{"formula": "W2MoSi6", "sg": "C222", "xc": "PBEsol", "formation enthalpy [eV/atom]": -0.45}
{"formula": "trigonal ordered Sn₀.₅Ge₀.₂₅Si₀.₂₅", "sg": "P3m1, No. 156", "xc": "GFN1-xTB (tight binding)", "Hill-averaged shear modulus G_H [GPa]": 18.16, "E_VRH [GPa]": 49.29, "elastic modulus C11 [GPa]": 76.96, "elastic modulus C12 [GPa]": 40.94, "elastic modulus C13 [GPa]": 44.23, "elastic modulus C33 [GPa]": 112.6}